Tb7MnI12 in R-3 was studied in r2SCAN+rVV10, where its one-dimensional r.m.s. amplitude of vibration of terbium atoms at 0 K equals 0.037 Å, its one-dimensional r.m.s. amplitude of vibration of manganese atoms at 0 K equals 0.043 Å and its one-dimensional r.m.s. amplitude of vibration of iodine atoms at 0 K equals 0.046 Å. KSbS2 in C2/c was studied in r2SCAN+rVV10, where its K-projected mean phonon frequency equals 120 1/cm, its Sb-projected mean phonon frequency equals 110 1/cm and its S-projected mean phonon frequency equals 209 1/cm. Within r²SCAN, skutterudite CoAs3 in Im-3 (at 300 K) is found to have a median mean free path of heat carriers of 170 nm, a median group velocity of heat-carrying phonons of 3.2 km s⁻¹ and a median lifetime of heat-carrying phonons of 45 ps. Within r²SCAN, K2Se2O7 in C2/c is found to have a K-projected mean phonon frequency of 119 1/cm, a Se-projected mean phonon frequency of 318 1/cm and an O-projected mean phonon frequency of 427 1/cm. FeIn2TeSe3 in P1 (T = 600 K) was studied in r2SCAN+rVV10, where its a-axis phonon thermal conductivity κph equals 1.4 W/m·K, its κph ∥ b equals 1.4 W/m·K and its lattice thermal conductivity along the c axis equals 1.8 W/m·K. Within HSE06 with spin–orbit coupling, holes in the valence band of BaPt2P3 in P2_1/c is found to have a maximum S²σ/τ at 300 K for abs(S) ≥ 100 μV/K of 9.5 ×10¹⁰ W/(m K² s). Within r2SCAN with spin–orbit coupling, TaB in Cmcm (remark: The undoped crystal's own electrons and holes change the coefficient by 10 μV/K or more up to 10²¹ per cm³ at 300 K, up to 10²¹ at 600 K and up to 10²¹ at 900 K, and the second set's often at heavier doping and lower temperature too. Those values, of which some even have their sign reversed, hang on the overlap, and on giving electrons and holes the same relaxation time. r2SCAN can close a real gap. HSE06 gives these bands no gap) is found to have an intrinsic electrical conductivity in the a direction divided by the relaxation time at 300 K of 320 ×10¹⁸ per Ω m s, an intrinsic electrical conductivity in the a direction divided by the relaxation time at 600 K of 320 ×10¹⁸ per Ω m s, an intrinsic electrical conductivity in the a direction divided by the relaxation time at 900 K of 310 ×10¹⁸ per Ω m s, a conductivity-to-relaxation-time ratio (undoped, b direction, 300 K) of 480 ×10¹⁸ per Ω m s, a conductivity-to-relaxation-time ratio (undoped, b direction, 600 K) of 480 ×10¹⁸ per Ω m s and a conductivity-to-relaxation-time ratio (undoped, b direction, 900 K) of 480 ×10¹⁸ per Ω m s. L12 Zr3In was studied in r²SCAN, where its resistivity temperature coefficient α at 300 K equals 0.35 % per K, its 77 K resistivity equals 6.1 micro-ohm cm, its electrical resistivity ρ at 300 K of a 8 nm wire oriented along the most favourable of the three axes equals 54 micro-ohm cm, its current-weighted electron mean free path at 300 K equals 4.6 nm, its Drude scattering time τ at 300 K equals 9.9 fs and its electronic thermal conductivity from the Wiedemann–Franz law at 300 K equals 21 W/m·K. Within r2SCAN+U, SrMnSeO6 in P312 is found to have a formation energy of -1.8 eV/atom. Within HSE06 with spin–orbit coupling, free carriers (electrons) in CdSe2O5 in C2/c is found to have a thermopower S with 1e+18 carriers/cm³ at 600 K of -662 uV/K, a thermopower S with 1e+19 carriers/cm³ at 600 K of -464 uV/K, a thermopower S with 1e+20 carriers/cm³ at 600 K of -269 uV/K and a thermopower S with 1e+21 carriers/cm³ at 600 K of -101 uV/K. Within r²SCAN, La3BiO3 in C2/m is found to have a specific heat at constant volume at 298 K of 0.235 J/g·K. Within r2SCAN with spin–orbit coupling, ScAl3C3 in P63/mmc (remark: The undoped crystal's own electrons and holes change the coefficient by 10 μV/K or more up to 10¹⁹ per cm³ at 600 K and up to 10²⁰ at 900 K, and the second set's often at heavier doping and lower temperature too. Those values, of which some even have their sign reversed, hang on the gap, and on giving electrons and holes the same relaxation time. r2SCAN usually makes a gap too narrow. HSE06 gives these bands a gap of 0.74 eV) is found to have an intrinsic σ/τ at 300 K of 0.0097 ×10¹⁸ per Ω m s, an intrinsic σ/τ at 600 K of 0.43 ×10¹⁸ per Ω m s and an intrinsic σ/τ at 900 K of 1.9 ×10¹⁸ per Ω m s. SrAlSiH in P3m1 (at 300 K) was studied in r²SCAN, where its cutoff frequency for 50% of the phonon heat transport in 100 nm grains equals 97 1/cm and its cutoff frequency for 90% of the phonon heat transport in 100 nm grains equals 296 1/cm. Within r2SCAN+rVV10, LiBH4·H2O in P2_1/c is found to have a specific heat at constant volume at 298 K of 2.58 J/g·K. Within r2SCAN with spin–orbit coupling, free carriers (electrons) in stannite copper cadmium germanium selenide in I-42m (remark: The undoped crystal's own electrons and holes change the coefficient by 10 μV/K or more up to 10¹⁸ per cm³ at 600 K and up to 10¹⁹ at 900 K, and the second set's often at heavier doping and lower temperature too. Those values hang on the gap, and on giving electrons and holes the same relaxation time. r2SCAN usually makes a gap too narrow. HSE06 gives these bands a gap of 0.82 eV) is found to have a thermopower S with 1e+18 carriers/cm³ at 600 K of -105 uV/K, a thermopower S with 1e+19 carriers/cm³ at 600 K of -101 uV/K and a thermopower S with 1e+20 carriers/cm³ at 600 K of -82 uV/K. Holes in the valence band of BaTaSe3 in P6_3/mmc was studied in r2SCAN with spin–orbit coupling (remark: The undoped crystal's own electrons and holes change the coefficient by 10 μV/K or more up to 10²¹ per cm³ at 300 K, up to 10²¹ at 600 K and up to 10²¹ at 900 K, and the second set's often at heavier doping and lower temperature too. Those values, of which some even have their sign reversed, hang on the overlap, and on giving electrons and holes the same relaxation time. r2SCAN can close a real gap), where its thermopower S with 1e+18 carriers/cm³ at 300 K equals 3 uV/K, its thermopower S with 1e+19 carriers/cm³ at 300 K equals 3 uV/K, its thermopower S with 1e+20 carriers/cm³ at 300 K equals 2 uV/K and its thermopower S with 1e+21 carriers/cm³ at 300 K equals -3 uV/K. DyPS4 in I4_1/acd was studied in r²SCAN, where its ω_max equals 604 1/cm, its highest LO phonon frequency at Γ equals 603 1/cm, its mean vibrational frequency equals 251 1/cm, its Debye temp. (from avg. phonon frequency) equals 481 K, its largest phonon DOS gap equals 123 1/cm and its zero-point energy (ZPE) equals 46.6 meV/atom. La3FeO6 in Cmc2_1 (T = 600 K) was studied in r2SCAN+U, where its frequency below which phonons contribute 50% of κL equals 46 1/cm and its frequency below which phonons contribute 90% of κL equals 148 1/cm. Cr2Se3S in P3m1 (at 300 K) was studied in r2SCAN+rVV10, where its median velocity of phonons carrying heat along the best-conducting direction equals 2.5 km s⁻¹ and its median relaxation time τ of the heat carriers in the direction of maximum thermal conductivity equals 29 ps. Within HSE06 with spin–orbit coupling, free carriers (electrons) in barium ditelluride (BaTe2) in I4/mcm is found to have a thermopower S with 1e+18 carriers/cm³ at 900 K of -686 uV/K, a thermopower S with 1e+19 carriers/cm³ at 900 K of -540 uV/K, a thermopower S with 1e+20 carriers/cm³ at 900 K of -345 uV/K and a thermopower S with 1e+21 carriers/cm³ at 900 K of -166 uV/K. Within r²SCAN, MgMnN2 in R-3m is found to have a volume of 9 Å3/atom. Within r2SCAN+U, AgCuFe2O4 in P-6m2 (T = 300 K) is found to have a frequency below which phonons contribute 50% of κL of 82 1/cm and a frequency below which phonons contribute 90% of κL of 197 1/cm. Within r2SCAN+rVV10, cesium dichloroiodate (CsICl2) in R-3m (T = 300 K) is found to have a κ_lat of 0.72 W/m·K, an isotopically pure lattice thermal conductivity of 0.73 W/m·K, a phonon thermal conductivity for a grain size of 100 nm of 0.65 W/m·K, a phononic thermal diffusivity of 0.61 mm²/s, a CV of 1.17 MJ/(m³ K) and an anharmonic linewidth/frequency (heat-capacity-weighted, %) of 7.1. Within r2SCAN with spin–orbit coupling, CuHgInTe3 in Cm (remark: The undoped crystal's own electrons and holes change the coefficient by 10 μV/K or more up to 10¹⁹ per cm³ at 300 K, up to 10¹⁹ at 600 K and up to 10²⁰ at 900 K, and the second set's often at heavier doping and lower temperature too. Those values, of which some even have their sign reversed, hang on the gap, and on giving electrons and holes the same relaxation time. r2SCAN usually makes a gap too narrow. HSE06 gives these bands a gap of 0.34 eV) is found to have a S (undoped, 300 K) of -73 uV/K, a S (undoped, 600 K) of -64 uV/K and a S (undoped, 900 K) of -75 uV/K. Ca2GaGeN in P2_1/m (T = 600 K) was studied in r²SCAN, where its frequency below which phonons contribute 50% of κL equals 49 1/cm and its frequency below which phonons contribute 90% of κL equals 120 1/cm. BiScSe3 in R3m (at 600 K) was studied in r2SCAN+rVV10, where its a-axis phonon thermal conductivity κph equals 2.1 W/m·K, its κph ∥ b equals 2.1 W/m·K and its lattice thermal conductivity along the c axis equals 0.70 W/m·K. ScSnTaO6 in P4_2nm was studied in r²SCAN (remark: signs depend on the cell's orientation), where its piezoelectric matrix element e15 (stress-charge form) equals 0.23 C/m2, its piezoelectric matrix element e31 (stress-charge form) equals 0.42 C/m2 and its piezoelectric matrix element e33 (stress-charge form) equals 0.11 C/m2. Holes in RbScS2 in R-3m was studied in HSE06 with spin–orbit coupling, where its thermopower S with 1e+18 carriers/cm³ at 300 K equals 516 uV/K, its thermopower S with 1e+19 carriers/cm³ at 300 K equals 324 uV/K, its thermopower S with 1e+20 carriers/cm³ at 300 K equals 165 uV/K and its thermopower S with 1e+21 carriers/cm³ at 300 K equals 41 uV/K. NiP2O6 in C2/c was studied in r2SCAN+U, where its lattice vibrational free energy at 50 K equals 98 meV/atom, its lattice vibrational free energy at 100 K equals 97 meV/atom, its lattice vibrational free energy at 200 K equals 90 meV/atom, its lattice vibrational free energy at 298 K equals 78 meV/atom, its lattice vibrational free energy at 600 K equals 9 meV/atom and its lattice vibrational free energy at 1000 K equals -133 meV/atom. Within r²SCAN, Sr5Pt2Ag in I4/mcm is found to have a first-neighbor distance r(Pt–Pt) of 2.88 Å, a shortest Sr–Pt distance of 3.15 Å and a shortest Sr–Ag distance of 3.54 Å. Ga2Te3 in Cc was studied in r2SCAN with spin–orbit coupling (remark: The undoped crystal's own electrons and holes change the coefficient by 10 μV/K or more up to 10¹⁸ per cm³ at 900 K, and the second set's often at heavier doping and lower temperature too. Those values hang on the gap, and on giving electrons and holes the same relaxation time. r2SCAN usually makes a gap too narrow. HSE06 gives these bands a gap of 1.15 eV), where its undoped thermopower S at 600 K with relaxation time inversely proportional to the DOS equals 220 uV/K and its undoped thermopower S at 900 K with relaxation time inversely proportional to the DOS equals 126 uV/K. Within r²SCAN, SrCuScSe2S in Cmcm is found to have an ω_max of 309 1/cm, a highest LO phonon frequency at Γ of 309 1/cm, a mean vibrational frequency of 157 1/cm, a Debye temp. (from avg. phonon frequency) of 302 K, a largest phonon DOS gap of 0 1/cm and a zero-point energy (ZPE) of 29.3 meV/atom.